Simulation summary

- VNbO4 (P-421m, no. 113), (100)-oriented surface, 9.4 Å slab: vdW-DF electron affinity 5.11 eV
- BaPdZn2 (Cmcm, no. 63), (001)-oriented surface, 11.3 Å slab: r2SCAN-L density of states within about 0.2 eV of the Fermi level 0.482 states/eV per atom
- Ni2GaO4 (I41/amd, no. 141), Ge substitutional on Ga (Ge(Ga)), substituted fraction x = 1/4: rMS-RPBEl (remark: doubtful: it includes the strain energy of another functional's geometry) substitution energy -0.04 eV
- SrPdSb (P63/mmc, no. 194), Sn substitutional on Sb (Sn(Sb)), substituted fraction x = 1/8: DFT-HSE06 density of states within about 0.4 eV of the Fermi level 0.461 states/eV per atom
- AlVO4 (Cmcm, no. 63): DFT-PBEsol theoretical band gap 3.11 eV
- W2CoRuCu3Ni (C2/m, no. 12): AM05 (remark: doubtful: it includes the strain energy of another functional's geometry) formation energy 0.29 eV/atom
- PdAu5In2 (Pbam), Zn substituting for In, 6.25% Zn: DFT-HSE06 density of states within about 0.4 eV of the Fermi level 0.262 states/eV per atom
- CaMg2PBi (P3m1, no. 156), neutral Bi-site vacancy (V(Bi)), vs. pure elements, 45 atoms/cell: DFT-r2SCAN formation energy 2.71 eV
- ZrPd5In4 (P4/mmm, no. 123): DFT-PBEsol (remark: without LO-TO splitting) highest zone-center phonon frequency 196 cm-1
- RbNaTlBi (R3m), (11-20) surface, 7.9 Å film: DFT-HSE06 theoretical band gap 0.75 eV
- Pt5Al (P4/mmm): DFT-PBEsol formation energy -0.39 eV/atom
- Ba2Pt2Al (R-3m), (10-10) surface, 3.8 Å film: DFT-PBEsol (remark: doubtful: the cells may differ in a second way, such as a distortion that only some of them made, so their differences needn't come from the stated change) work function 2.39 eV
- Ta2NbWC4 (P4mm, no. 99), (110)-oriented surface, 6.6 Å slab: DFT-r2SCAN work function 3.65 eV
- Ti2CoPd (P4/mmm, no. 123), (110)-oriented surface, 7.9 Å slab: r2SCAN+rVV10 (remark: doubtful) surface energy 2.20 J/m2
- IrNiO4 (P2/c, no. 13): DFT-PBEsol density of states within about 0.4 eV of the Fermi level 0.694 states/eV per atom, spin polarisation near the Fermi level 2.44 %, largest spin moment on one atom 0.269 μB
- Mg5AuZn2 (Fmmm): DFT-r2SCAN lattice constant a 9.883 Å, lattice constant b 9.883 Å, lattice constant c 12.45 Å
- V4InAlC2 (P-6m2, no. 187), neutral C-site vacancy (v(C)), 32-atom supercell: DFT-r2SCAN density of states within about 0.4 eV of the Fermi level 0.651 states/eV per atom
- MnS2, sheet: PBEsol+U largest spin moment on one atom 3.605 μB
- Mg2Sc2MnS6 (C2/m): DFT-PBEsol shear modulus (Hill average) 41.62 GPa, Young's modulus (Hill average) 103.3 GPa, largest spin moment on one atom 4.232 μB, Poisson's ratio (Hill average) 0.241, longitudinal speed of sound in a polycrystal 6.267 km/s, transverse speed of sound in a polycrystal 3.663 km/s
- Ta5CN4 (P-6m2, no. 187), W substitutional on Ta (W(Ta)) (site 3 of 3), doped with 20% tungsten: LDA (VWN) density of states within about 0.4 eV of the Fermi level 0.234 states/eV per atom
- Nb4MnFe3 (Im-3m, no. 229): HISS density of states within about 0.4 eV of the Fermi level 0.422 states/eV per atom, spin polarisation near the Fermi level 21.78 %, largest spin moment on one atom 3.383 μB
- Cu2NiO3 (Pmmn, no. 59), (100)-oriented surface, 3.9 Å slab: DFT-PBEsol (remark: not the ground state; doubtful) surface energy 0.76 J/m2
- RbAlSbH (R3m, no. 160), (11-20)-oriented surface, 17.5 Å slab: DFT-r2SCAN ionization energy 3.82 eV
- SnC2Si5 (P-42m, no. 111): DFT-r2SCAN formation energy 0.43 eV/atom